We ran SevenNet-l3i5 (machine-learned potential) on CoNiIn [P3m1] (+1% biaxial strain in the (0001) plane) and found that its elastic strain energy is 2.023 meV per atom and its mean in-plane stress (negative in compression) is 2.287 GPa. When wurtzite InAs [P63mc] (-3% biaxial strain in the (0001) plane) is calculated with r2SCAN, the elastic strain energy is 21.42 meV per atom and the mean in-plane stress (negative in compression) is -4.159 GPa. We ran GFN1-xTB (tight binding) on In₃P₂As [P3m1] (biaxially strained by +1.5% in the (0001) plane, cell otherwise fixed) and found that its elastic strain energy is 5.253 meV per atom and its mean in-plane stress (negative in compression) is 2.003 GPa. We ran EAM (force field) on CoNiAl₂ [P4/mmm] (biaxial ε∥ = +3%, (001) plane) and found that its elastic strain energy is 15.22 meV per atom and its mean in-plane stress (negative in compression) is 7.103 GPa.